First-principles data

| Formula | Symmetry | Case | Method | Remark | Result |
|---|---|---|---|---|---|
| unimolecular decomposition of GeCl2(OH)(g) to GeCl(OH)(g) and Cl(g) | - | - | PBE0-D3(BJ)//ωB97X-D3(BJ) | not checked against measurements | 0 K bond dissociation energy 1.93 eV |
| gaseous BH3(NHMe2) | - | name: (dimethylamine)trihydridoboron | binary-encounter-Bethe (BEB) theory on Hartree-Fock orbitals with an ωB97M-V threshold | not checked against measurements | peak total electron-impact ionisation cross-section 11.2 Å²; electron energy at which the ionization cross section peaks 72 eV |
| InGaZnO4 | P2/m, no. 10 | Tc-on-Ga substitution, no cation disorder, lowest-energy defect geometry at each charge | DD-r2SCAN | the supercell may bias an open shell's anisotropy; not checked against measurements | lowest principal elastic dipole moment at charge 0 (positive sign: defect expands the lattice) 6.4 eV; middle principal value of the elastic dipole tensor Pij at q = 0 (positive = expands the crystal) 7.7 eV; P1 in the 0 charge state (elastic dipole principal values ordered P1 ≥ P2 ≥ P3, positive for dilatation of the crystal) 12.8 eV |
| uncovered (0001) face of ruthenium | - | O atom (bonded to C, and to Ru of the surface; one of 2 alike) of intact adsorbed CO2, adsorbed at an areal density of 0.99/nm² | r2SCAN ΔSCF on r2SCAN+rVV10 geometries | - | binding energy of the O 1s photoemission line (zero at the Fermi level, calibrated using one measured line) 530.23 eV |
| unimolecular decomposition of H2S2(g) to HSS(g) and H(g) | - | parent molecule: disulfane | r2SCAN-D4//ωB97X-D3(BJ) | not checked against measurements | 0 K bond dissociation energy 2.93 eV |
| amorphous In-Ga-Zn-O (In:Ga:Zn = 1:2:1) | - | Ga atom (neighbours O at 1.85, 1.96 and 1.99 Å; H at 1.55 Å; nearest metal Zn at 3.15 Å; 1.55 Å from the defect) at an O vacancy holding one H (charge +1; as H on metal; the missing O was bonded to 3 Ga; nearest metals Ga at 1.7 Å, Ga at 2.7 Å, Zn at 3.2 Å, Ga at 3.3 Å and Zn at 3.5 Å) | LAK on r2SCAN geometries | such values missed their lab check; a learned potential made the glass | C_Q(⁷¹Ga) -29.7 MHz; η (EFG) 0.89 |
| clean (110) facet of Mo | - | Mo(CO)6 adsorbed on a full inhibitor layer of trimethoxy(propyl)silane (bound by Si(nPr)(OMe)3 → SiC5H13O2* + CH2O* + ½ H2; 2.0 per nm²), 1.54 nm² periodic slab model | rev-vdW-DF2//r2SCAN+rVV10 | not checked against measurements | molecular E_ads, negative for exothermic adsorption -0.47 eV |
| an O vacancy with added 2 H near the interface of amorphous Al2O3 on amorphous InGaZnO4 | - | 5.1 Å into the amorphous Al2O3 from interface 2 | r²SCAN | one site in one model; includes a wider rearrangement of the stack; a lower structure may be missing; the passivant doesn't stay bonded at the defect; an unsure charge correction; not checked against measurements | total detachment energy of 2 H to free atoms, Fermi level at the valence band edge of amorphous InGaZnO4 8.73 eV; Eb relative to 2 free H atoms (positive if bound), EF at midgap of a-InGaZnO4 7.22 eV; −ΔE for the capture of 2 free H atoms, EF at the CBM of a-InGaZnO4 5.70 eV |